Within MS2, neutral Ni_{Cu} in Al3 Cu1 Ni1 Pt1 (P4mm) (24-site supercell) is found to have a density of states within about 0.4 eV of the Fermi energy of 0.301 states/eV per atom.
Ir1 O4 Ru1 (Cmmm) (in-plane biaxial strain of -1.5%, (100)-oriented, i.e. {110} in the tetragonal setting) was studied in DFT (r2SCAN), where its density of states within about 0.4 eV of the Fermi energy equals 0.449 states/eV per atom.